Calculated properties

Within HISS, fluorine on the oxygen site in baddeleyite-type hafnium dioxide (O site with Hf coordination number 3 and average bond distance 2.08 Å, supercell moment 1 μB for charge 0, 0 μB for charge -1) (remark: a lower electronic state was found; the host also self-traps holes; such values missed their lab check) is found to have a FWHM at 0 K of the luminescence from hole capture by a centre of charge -1 of 0.50 eV.
Within LAK on r2SCAN geometries, a Ga atom (bonded to 5 O at 1.89 to 2.02 Å) in indium gallium oxide (amorphous, 1 In per 2 Ga) (non-defective cell, melt-quench realization 1) (remark: such values missed their lab check; a learned potential made the glass) is found to have a ⁷¹Ga C_Q of 17.1 MHz.
dissociative electron attachment to gas-phase TaOF₂ yielding TaF₂⁻ + O was studied in ωB97M-V//ωB97X-D3(BJ) (remark: not checked against measurements; a ground state's spin is unsure), where its reaction threshold energy from thermochemistry at 0 K equals 6.42 eV.
Within LAK on r2SCAN geometries, a Ga atom (neighbours O at 1.87, 1.88 and 1.88 Å; H at 1.66 Å; nearest metal Zn at 2.90 Å; 1.66 Å from the defect) at an O vacancy holding one H (charge 0; as H on metal; the missing O was bonded to 2 Ga and 1 Zn; nearest metals Ga at 1.7 Å, Ga at 2.1 Å, Zn at 2.2 Å, Ga at 3.1 Å and Ga at 3.3 Å) in amorphous Ga-Zn oxide (Ga:Zn = 2:1) (remark: not checked against measurements; a learned potential made the glass; it may ionize in a larger cell; the isotropic part lacks core polarization; this form is never the stable one in HSE06) is found to have an isotropic hyperfine parameter for ⁶⁹Ga of -58.6 MHz, a principal value of A(⁶⁹Ga) with the smallest magnitude of -51.2 MHz, a ⁶⁹Ga hyperfine coupling Ayy (intermediate-magnitude principal value) of -61.0 MHz and a ⁶⁹Ga hyperfine principal value (largest in magnitude) of -63.8 MHz.